First-principles data

alpha-Al2O3 (R-3c), Zr on Al's site next to Zr on Al's site, charge +1, spin 1/2, about D3 symmetry, nucleus: Al with 6 O at 1.84 to 1.97 Å, 3.27 Å from the atom with the most spin, mean of 6 alike / r2SCAN on HSE06 geometries (remark: the isotropic part lacks core polarization) / isotropic ²⁷Al hyperfine coupling a: 0.68 MHz / axial ²⁷Al hyperfine coupling b (A∥ = a + 2b): 0.30 MHz
wurtzite AlN (P63mc), Tc on Al's site, charge -1, spin 5/2, about C3v symmetry, nucleus: Al with 4 N at 1.89 Å, 5.05 Å from the atom with the most spin / HSE06 hybrid DFT (remark: the isotropic part lacks core polarization) / isotropic ²⁷Al hyperfine coupling a: 3.14 MHz / axial ²⁷Al hyperfine coupling b (A∥ = a + 2b): 0.34 MHz